DFT results

| compound | method | remark | result |
|---|---|---|---|
| one Co atom on free-standing pristine monolayer h-BN, at 6% biaxial tension | RPBE on r²SCAN+rVV10 geometries | not checked against measurements; assumes that the spin changes freely | barrier to pass through the sheet from where it lands 2.33 eV |
| Si(CH3)2(OH)* dissociation into Si(CH3)2* and OH* on Ru(0001) | rev-vdW-DF2 | this method missed its lab check | activation barrier from the adsorbed reactant 0.74 eV |